tetragonal NbRh (P4/mmm, tetragonal) by DFT (r2SCAN) (remark: metallic, and in good metals electrons carry most of the heat) => bulk-to-shear modulus ratio 2.94, longitudinal wave velocity 5.76 km/s, S-wave velocity VS 2.79 km/s, Debye sound velocity vD 3.13 km/s, Debye temperature 373 K, κ_min 1.0 W m⁻¹ K⁻¹
Tl2SrNpSe4 (P2/m) by r2SCAN+rVV10 => per-atom electron population of the occupied Se(4p) states 4.7, normalized first moment of the occupied Se 4p projected density of states about the VBM -2.17 eV
orthorhombic Pr4C2Cl5 (Immm, orthorhombic) by DFT (r2SCAN) => unscreened Drude plasma frequency ħω_p 1.97 eV, smallest eigenvalue of the unscreened plasma frequency tensor 0.40 eV, ħω of the lowest plasmon 1.22 eV, above-plasmon transparency window width 0.49 eV, αs (opaque sample) 70 %, VLT (10 nm film) 53 %
cubic BaSi6 (Im-3m, cubic) by DFT (r2SCAN) => unscreened Drude plasma frequency ħω_p 4.07 eV, ħω of the lowest plasmon 13.83 eV, αs (opaque sample) 54 %, VLT (10 nm film) 47 %, average interband ε₂ between 800 and 2500 nm 17
orthorhombic V2P (Pnma, orthorhombic) by DFT (r2SCAN) => R at λ = 450 nm 55 %, R at λ = 550 nm 55 %, R at λ = 633 nm 58 %, R at λ = 650 nm 58 %
C24H24N2O2 (P-1) by r2SCAN+rVV10 => electron mass 5° off the a-axis 1.1 mₑ, effective mass of electrons at an angle of 4° to the crystallographic b axis 5.3 mₑ
NaEuW2O8 (I-4) by DFT (r2SCAN) => distance to the convex hull 0.0 meV atom⁻¹, cohesive energy (E_coh) 6.09 eV per atom, density 7.15 g/cm^3, ΔEf with SOC -2.594 eV per atom
LaSc5Al3 (P63/mcm) by DFT (r2SCAN) => E_f -0.30 eV per atom